Simulation summary

Task: estimate the HSE06 result for a sulfur atom occupying an arsenic lattice site (site 2 of 3) in As5In6Sb in P-1 (substitution level 1/10) (remark: doubtful: it includes the strain energy of another functional's geometry).
Answer: substitutional energy -1.04 eV

Q: What does r²SCAN+D4 give for the (100) surface of Cd5S3Se2 in Imm2 (8.4 Å film)?
A: The EA is 4.15 eV.

Task: estimate the PBEsol result for a neutral vacancy on the platinum sublattice in Ag7Pt in Fm-3m (Pt-rich limit, 32-atom supercell).
Answer: ΔE_f 1.48 eV

Task: estimate the vdW-DF2 result for C4HfNbTaW in Cm.
Answer: D(E) averaged from about 0.4 eV below to about 0.4 eV above E_F 0.353 states/eV per atom and mixing enthalpy with respect to Cm HfNb2WC4 and Cm HfTa2WC4 -1.164 meV/atom